First-principles data

ordered Sn0.3Ge0.7 [#44], neutral vacancy on the Sn sublattice (site 3 of 3), 30-atom supercell by rev-vdW-DF2 → electronic density of states near the Fermi level (within about 0.4 eV) 0.261 states/eV per atom
Zr4AuIn3 [P4/mmm], Hf substituting for Zr (next to 8 In and 4 Zr), 1 in 16 by DFT (r2SCAN) → electronic density of states near the Fermi level (within about 0.4 eV) 0.623 states/eV per atom